{"compound": "cubic ErAuSn (110) with a tetragonal niobium tetratelluride (100) overlayer", "method": "r2SCAN+rVV10", "remark": "this method failed a lab check: work of separation", "work of interfacial separation [J/m²]": 1.28}
{"compound": "benitoite-type BaTiSi3O9 (11-20) with a tetragonal Ti3Ge (101) overlayer", "method": "r2SCAN+rVV10", "shortest distance across the interface [angstrom]": 2.05}
{"compound": "Pmc21 AlInN2(010) [wurtzite (10-10)] on R-3c Ga2O3(01-12)", "method": "r2SCAN+rVV10 with HSE06 band edges", "valence band step from Ga2O3 to AlInN2 [eV]": 1.74, "conduction band step from Ga2O3 to AlInN2 [eV]": -0.38}
{"compound": "P63/mmc WSe2(0001) on Imma MgB7(011)", "method": "r2SCAN+rVV10", "work of interfacial separation [J/m²]": 0.61, "shortest distance across the interface [angstrom]": 2.27, "interface dipole [eV]": -0.64}